According to RPBE, the Ca2Ir2Al (11-1) surface [#15] has a DFT-RPBE adsorption energy E_ad of molecularly adsorbed N2 of -0.81 eV. At the r2SCAN+U level, YCu2O4 [#15] shows a theoretical density of 6.11 g/cm³ and an energy above the convex hull of competing phases of -43 meV per atom. According to HSE06+D3, In2SnS [#122] has a magnetic moment of 0.0 μB per atom. At the the study of doping limits (r2SCAN, against HSE06's band edges) level, Zn3IO6 [#146] shows an n-type Fermi-level limit below E_C of 1.21 eV. According to G0W0@r2SCAN (with r2SCAN's spin-orbit coupling added), Lu2Sc2O4(OH)2Se [#166] has a calculated spin-orbit-corrected G0W0 minimum direct gap of 3.78 eV and a calculated E_g,dir − E_g (G0W0+SOC) of 0.00 eV. According to r2SCAN+rVV10, CdPdSn2O6 [#65] has a theoretical density of 7.39 g/cm³, an energy above the convex hull of competing phases of 13 meV per atom and a cohesive energy per atom of 4.53 eV/atom. At the HSE06 level, LiCrHfS4 [#74] shows a calculated VBM–CBM gap of 2.2 eV. At the r2SCAN+rVV10 level, cupric sulfide [#61] shows a magnetic moment of 0.0 μB per atom. At the r2SCAN level, the YSc2Rh (100) surface [#62] (remark: on (100), next to Sc) shows a r²SCAN barrier height ΔE‡ for dissociating adsorbed H2O of 0.11 eV and an E_TS(H2O dissociation, r²SCAN) of -0.76 eV. At the r2SCAN level, the Cs2Li2CuGaS4 (123) surface [#72] shows a surface energy σ of 0.3 J/m^2. At the r2SCAN level, K2MgS2 [Ibam] shows a V/N of 28 Å^3/atom. According to PBEsol, RbLi11TaSb3S16 [#2] has a modulus of elasticity in shear of 9 GPa and a Young's modulus of 25 GPa. At the r2SCAN level, Gd2VO2Se2 [C2/m] shows a calculated VBM–CBM gap of 1.2 eV. At the r2SCAN level, the mu-phase Ta7Fe6 (10-11) surface shows a surface energy σ of 2.9 J/m^2. At the r2SCAN level, HgOsO4 [#65] shows an E_f of -0.8 eV/atom. According to HSE06, TaO(AsO4) [#85] has a V/N of 13 Å^3/atom.